Calculated properties

Q: What does rev-vdW-DF2 give for ordered Ta0.25Nb0.75N (space group No. 12) (remark: doubtful: it includes the strain energy of another functional's geometry)?
A: The energy relative to the Pmm2 order is -0.557 meV/atom.